r²SCAN run on ordered Hf0.5Zr0.5O2 (space group Pc), (Al_Zr–Si_Hf) defect complex, ferroelectric orthorhombic phase with alternating (001) planes of Hf and Zr, q = -1 (remark: such values missed their lab check, which had only other elements) finished: initial-state Hf 4f core-level binding energy shift relative to the pristine crystal for an atom 3.0 Å from the defect center = -0.51 eV, initial-state Zr 3d core-level binding energy shift relative to the pristine crystal for an atom 4.2 Å from the defect center = -0.44 eV, initial-state Hf 4f core-level binding energy shift relative to the pristine crystal for an atom 5.3 Å from the defect center = -0.16 eV
r²SCAN run on monoclinic hafnium oxide (space group P21/c), point defect Rh_Hf, charge state -1 (remark: such values missed their lab check, which had only other elements; the frozen core may make Hf's shifts 10 to 20% too large) finished: initial-state Hf 4f core-level binding energy shift relative to the pristine crystal for an atom 3.1 Å from the defect center = -0.18 eV, Hf 4f core-electron binding energy shift ΔCEBE referenced to defect-free bulk (initial-state model, mean of 2 atoms at a distance of 3.3 Å from the defect centre) = -0.16 eV, initial-state Hf 4f core-level binding energy shift relative to the pristine crystal for an atom 3.4 Å from the defect center = -0.22 eV, hafnium 4f initial-state core-level shift (CLS) in binding energy with respect to the pristine crystal, for the one atom with the lower value among 2 inequivalent types 3.6 Å from the center of the defect = -0.39 eV, Hf 4f BE shift vs. defect-free bulk in the initial-state approximation (single atom 3.6 Å from the defect centre, higher-valued of 2 environments at this distance) = -0.31 eV, initial-state Hf 4f core-level binding energy shift relative to the pristine crystal for an atom 3.8 Å from the defect center = -0.39 eV
r²SCAN run on hafnium silicate (space group I41/amd), point defect Sn_Hf, charge state 0 (remark: such values missed their lab check, which had only other elements) finished: initial-state Hf 4f core-level binding energy shift relative to the pristine crystal for an atom 3.6 Å from the defect center = -0.04 eV